LAK on r²SCAN geometries run on InGaZnO4 (amorphous, quench rate = 270 K/ps), O atom (bonded to 1 Ga and 3 Zn; 3.77 Å from the defect) at an O vacancy holding one H (charge -1; as H on metal; the missing O was bonded to 2 In and 2 Ga; nearest metals Ga at 1.8 Å, Ga at 2.3 Å, In at 2.5 Å, Zn at 3.4 Å and In at 3.5 Å) (remark: such values missed their lab check; a learned potential made the glass; the structure isn't a minimum in HSE06; it may ionize in a larger cell; metals trap two of the electrons, and in HSE06 such forms are almost never as stable as charge +1; includes a lasting rearrangement of the glass) finished: ¹⁷O quadrupolar coupling constant C_Q = 1.46 MHz